compound & symmetry & system & theory & remark & result \\
\hline
zircon-type HfSiO4 & - & complex of interstitial H and a La-on-Hf substitution, charge +1, spin 1/2, about C1 symmetry, nucleus: O with 1 Si at 1.65 Å and 1 Hf at 2.08 Å, with the most spin & r2SCAN on HSE06 geometries & the defect's images may have set the spin's place & ¹⁷O nuclear quadrupole coupling e²Qq/h -7.61 MHz; atomic spin population (Voronoi partitioning) 0.490 electrons \\
diamond (C) & - & interstitial Ar, charge state 0, 1×10²⁰ defects per cm³ & r2SCAN + T-matrix and Boltzmann transport & this method missed its lab check & suppression of the phonon thermal conductivity at 300 K 75 %; 1/κ_defective − 1/κ_pristine at 300 K 1.3 m K/kW \\
C2* → 2 C* on the Si-terminated Mo5Si3(110) surface & - & - & optB88-vdW//rev-vdW-DF2 & the same calculation in rev-vdW-DF2 missed its lab check & energy barrier for the surface reaction from the adsorbed initial state 1.71 eV \\
reaction Ni(CH3CH(CH3)NC(CH3)NC(CH3)CH3)(iPr-amd)* → Ni(iPr-amd)* + CH3CH(CH3)NC(CH3)NC(CH3)CH3* on Al-terminated Ni2Al3(10-11) & - & iPr-amd: N,N'-diisopropylacetamidinate & harmonic transition-state theory on RPBE//rev-vdW-DF2 & the saddle has no imaginary mode on a rigid slab & log10 of the forward rate constant in s⁻¹ at 200 °C 7.4; log10 of the forward rate constant in s⁻¹ at 300 °C 8.3; log10 of the forward rate constant in s⁻¹ at 400 °C 9.0; log10 of the reverse rate coefficient in s⁻¹ per surface site at 300 °C, for unit coverages of the reacting species -7.6 \\
MgZnO2 & Pmc2_1 & Cr-on-Mg substitution, ordered phase of the alloy & DD-RSH-CAM & less sure for a partly filled d or f shell; the host's gap may be too wide; this method missed its lab check & (2+/+) double donor level above the valence band 2.35 eV; (2+/+) double donor level below the conduction band 3.38 eV; (+/0) donor level above the valence band 4.31 eV; (+/0) donor level below the conduction band 1.42 eV \\
H-terminated Si(110) (one H per surface Si atom) & - & etch step (*Si)(*SiH)SiI2 → the surface without it + SiI2(g) (SiI2 leaving; once the site has reacted with 1 HI), computational cell spanning 1.25 nm² in the surface plane & HSE06-D3(BJ)//r2SCAN+rVV10 & not checked against measurements & energy change to the adsorbed products prior to desorption 0.59 eV \\
amorphous In-Ga-Zn oxide (In:Ga:Zn = 4:1:1) & - & O atom (bonded to 3 In, 1 Ga and 1 Zn at 1.97 to 2.60 Å), defect-free, quenched sample 5 & HSE06 on r2SCAN geometries & such values missed their lab check; a learned potential made the glass & nuclear quadrupole coupling constant C_Q of ¹⁷O 1.96 MHz \\
gaseous Cr(C2H4)(CO)4 & - & name: tetracarbonyl(ethylene)chromium & ωB97M-V without VV10//ωB97X-D3(BJ) & - & μ 3.28 D \\
individual Ga atom on a free-standing 1H-MoTe2 membrane with a single-atom Mo vacancy & - & at the lowest-energy site & r2SCAN+rVV10 & the spin state depends on the k-mesh & Hirshfeld spin moment of Ga 0.00 μ_B; total magnetisation 1 μ_B \\
SiO2 (amorphous, surface OH: 4.1 nm⁻²) & - & band of the antisymmetric C-H stretch of CH2 bonded to two C (one mode per cell) at the reacting site before the step O-H* + O-Ru(EtCp)* → (O)2Ru* + EtCpH (earlier: Ru(EtCp)(dmpd) binds at O-H and loses dmpd as Hdmpd; dmpd = 2,4-dimethylpentadienyl), cell covering 1.5 square nanometres & DFT (PBEsol) & not checked against measurements; one small patch, and a learned potential made the glass & infrared intensity I_⊥ (per cell, field perpendicular to the surface plane) 0.6 km/mol \\
gaseous PCl2(OEt) & - & name: dichloro(ethoxy)phosphine & binary-encounter-Bethe (BEB) theory on G0W0 levels//ωB97X-D3(BJ) & not checked against measurements & total electron-impact ionization cross section at 12 eV 0.326 Å²; total electron-impact ionization cross section at 15 eV 2.12 Å²; total electron-impact ionization cross section at 20 eV 6.01 Å²; total electron-impact ionization cross section at 30 eV 11.7 Å²; total electron-impact ionization cross section at 50 eV 16.3 Å²; total electron-impact ionization cross section at 70 eV 17.2 Å² \\
unmodified platinum (111) & - & ordered monolayer of the phosphonic acid C7H9O3P (R-PO(OH)2 → RPO3H* + ½ H2, R = benzyl) & r2SCAN+rVV10 on rev-vdW-DF2 geometries & not checked against measurements; a small difference, which magnifies errors & reaction energy ΔE_r per molecule inserted into the monolayer (from 4.28 to 5.00 molecules/nm², negative if downhill) 0.0 eV \\
adsorbate-free β-Si3N4(0001) & - & surface Si atom (bonded to 3 N, and to Mo of the adsorbate; 0.1 Å below the adsorbate-free surface's top heavy atom) beside intact adsorbed Mo(CO)6, θ = 0.67 nm⁻² & r2SCAN+rVV10 & the surface is metastable, as it has a lower form; at best metastable, as a reacted form is lower & d_min(Si–N) 1.76 angstrom; longest Si–N bond length 1.79 angstrom; d(Si–Mo_ads) 2.56 angstrom \\
α-TeO2 & P4_12_12 & interstitial Fe & r2SCAN meta-GGA & this charge state isn't settled & d_min(Fe–O), q = +5 1.69 angstrom; d_min(Fe–O), q = +4 1.83 angstrom; d_min(Fe–O), q = +3 1.88 angstrom; d_min(Fe–O), q = +2 1.96 angstrom; d_min(Fe–O), q = -1 1.83 angstrom; d_min(Fe–O), q = -3 1.90 angstrom \\
amorphous In-Ga mixed oxide with a molar In-to-Ga ratio of 1:2 & - & O atom (neighbours Ga at 1.91 Å (which has 5 O), Ga at 2.00 Å (5 O), In at 2.10 Å (5 O)), no defects, quench #3, broadening = 1 eV, energy calibrated to expt. ZnO peak & r2SCAN with a full core hole & such values missed their lab check; a learned potential made the glass & leading-edge position of the O K-edge XAS at σ_abs = 0.25 Mb 531.77 eV; center of gravity of the O K-edge absorption from 528 to 548 eV 538.79 eV; energy position of peak 1 of 5 in the O K-edge X-ray absorption near-edge structure 533.3 eV; E_peak (O K-edge XAS, 2nd of 5 peaks) 534.9 eV; E_peak (O K-edge absorption, peak 3 of 5) 538.0 eV; position of the 4th of 5 absorption peaks at the O K edge 540.8 eV \\
the gas-phase reaction Cr(CO)5(CNMe) → Cr(CO)5 + CNMe & - & CNMe: methyl isocyanide & ωB97M-V//PBE0-D3(BJ) & this method missed its lab check & reaction Gibbs free energy at 700 K and 1 bar 64 kJ/mol \\